DFT-PBEsol predicts that the (001) surface of Co4Ni [Immm] (12.2 Å film) has an E_surf of 2.97 J/m².
DFT (LDA) gives the (110) surface plane of Ta5W [P4/mmm, tetragonal] (4.6 Å thick film) a work function φ of 4.39 eV.
DFT-HSE06 gives PdNi7 [Fm-3m, cubic] (remark: doubtful: the run may have ended in a false, metastable or unconverged electronic or spin state) a D(E) averaged from about 0.4 eV below to about 0.4 eV above E_F of 0.351 states/eV per atom and a maximum local spin moment of 1.149 μB.
optB88-vdW gives an ultrathin sheet of WSTe [P63mc, hexagonal] (4 layers thick) (remark: doubtful) a work function φ of 3.20 eV.
DFT-r2SCAN gives a neutral Zr interstitial in Hf3ZrO8 [Pmm2] (24-atom cell, from the pure elements) an E_f of 4.07 eV.
DFT-r2SCAN gives the (10-10) surface plane of Ca2PbBr6 [P-31m, trigonal] (12.6 Å thick film) an ionisation energy of 6.71 eV.
OFR2 gives Hf4RhZn [P4/mmm] a D(E) averaged from about 0.4 eV below to about 0.4 eV above E_F of 0.651 states/eV per atom.
DFT-r2SCAN gives As(Sn) (site 1 of 4) in Si3GeSn2 [P3m1, trigonal] (1/12 substitution) a length of lattice vector a of 4.097 Å, a unit-cell parameter c of 20.53 Å, an avg. dopant–NN distance (4 neighbors) of 2.594 Å and a volume change per atom of -0.778 %.